Simulation summary

Q: What does r2SCAN+rVV10 give for monoclinic Fe7Sn7F34 (#12) (using the Fe7Pb7F34 cell parameters)?
A: The net magnetic moment μ is 0.71 Bohr magnetons per atom.

Task: estimate the r²SCAN result for cubic Li2ScRuO6 (#225).
Answer: DOS within ~0.2 eV of EF 0.318 states/eV per atom

Q: What does GGA-PBEsol give for NiPtOCl2 (C2/c)?
A: The calculated direct band gap is 0.474 eV.

Q: What does HSE give for cubic Nb4CuTe8 (#216)?
A: The calculated energy band gap is 0.00 eV.